We ran r2SCAN meta-GGA on ErTaO4 (erbium tantalum oxide) [P2/c] and found that its mean Bader charge (Er) is 2.27 e, its mean Bader charge (Ta) is 2.98 e and its mean Bader charge (O) is -1.31 e.